DFT results

- orthorhombic ZnRhRuZr (Pmmm): HSE06 (remark: without LO-TO splitting) highest zone-center phonon 232 cm⁻¹
- tetragonal AgPt2Ta (P4/mmm), at the lattice parameters of HfPt2Ag: r²SCAN mean distance to the nearest neighbour 2.786 Å, mean distance from the Ta site to its 10 nearest neighbours 2.808 Å